DFT results

Ag₂HgGeSe₃S (Pmn2₁); G0W0@r²SCAN (with r²SCAN's spin-orbit coupling added); minimum vertical band gap from one-shot GW with spin-orbit coupling 0.63 eV; calculated energy of the minimum direct gap above E_g in G₀W₀ with SO coupling 0.00 eV